LiInTh₂N₄ [Cmmm]; DFT-HSE06; calculated band gap: 0.8 eV